Computed values

(H$_3$O)BePO$_4$ [Pna2$_1$] by r2SCAN → mean Bader charge (Be) 1.78 e, mean Bader charge (H) 0.67 e, mean Bader charge (P) 3.91 e, mean Bader charge (O) -1.54 e
Eu2(CO3)3 [C2] by r2SCAN → net moment 0.9 μB per atom